compound; system; functional; remark; r(Cl-Hf) at the TS, bond formed [Å]; r(Ge-F) at the TS, bond formed [Å]; germanium-chlorine distance in the transition-state geometry, for the bond that breaks [Å]; fluorine-hafnium distance in the transition-state geometry, for the bond that breaks [Å]; lower bound on the imaginary frequency of the transition state [cm⁻¹]
amorphous HfO2 with 6.7×10¹⁴ F atoms/cm²; ligand transfer F* + GeCl4 → Cl* + GeFCl3, which hands Cl to a top Hf atom (originally bonded to 5 F and 1 O), 1.19 nm² surface cell; r2SCAN+rVV10; "one patch of a glass that a learned potential made; the surface is metastable, as it has a lower form"; 2.54; 1.90; 2.47; 2.18; 42